First-principles data

surface-fluorinated ($\bar{1}$11)-oriented monoclinic HfO$_2$ (fluorine areal density 18.3 nm⁻²), In atom (bonded to 2 C, and to F of the surface) of intact adsorbed InMe3, adsorbate coverage of 0.76 per nm²; r2SCAN on r2SCAN+rVV10 geometries (remark: the surface is metastable, as it has a lower form; partly dissociated, with a bond stretched by over 18%; at best metastable, as a reacted form is lower; a bond of the surface opens); initial-state Bader charge of In (no core hole) 1.31 e; q$_{Bader}$(In) with the core hole (hole charge included) 1.68 e; adsorbate's uptake of Bader electrons in response to core ionisation (overstates the charge transfer) 0.17
clean bixbyite In$_2$O$_3$(111) surface, surface In atom (bonded to 4 O, and to F of the adsorbate; 0.8 Å below the adsorbate-free surface's top heavy atom; one of 2 alike) beside reacted NF3 (split into NO (with O from the slab, on O) and 3 × F (on In)), adsorbate coverage of 0.56 per nm²; r2SCAN on r2SCAN+rVV10 geometries (remark: other products may be lower); initial-state Bader charge of In (no core hole) 1.94 e; q$_{Bader}$(In) with the core hole (hole charge included) 2.37 e; initial-state ΔBE(In 3d5/2) range across like atoms (max − min) 0.35 eV